formula & space group & system & functional & remark & change in relaxed cleavage energy per indium atom (energy of segregation from the crystal to the cleaved surface, negative means embrittlement) [eV] & relative change in relaxed cleavage energy compared with the pristine crystal [%] \\
\hline
Cu & Fm-3m & cleavage through a sheet of In on Cu sites in the (111) plane, 18.09 In per nm² or 1 per primitive cell of the plane, neutral cell, cut between atomic planes 2.06 Å apart & r2SCAN+rVV10 on r2SCAN geometries & the same calculation in r2SCAN missed its lab check & -0.70 & -54.2 \\